First-principles data

Formula & Symmetry & Theory & Mixing energy relative to HfTaNb and ZrTaNb in the P3m1 structure [meV/atom] \\
\hline
Hf-Zr-Ta-Nb compound HfZrTa₂Nb₂ & Cm & PET-OMat-S (machine-learned potential) & 0.302 \\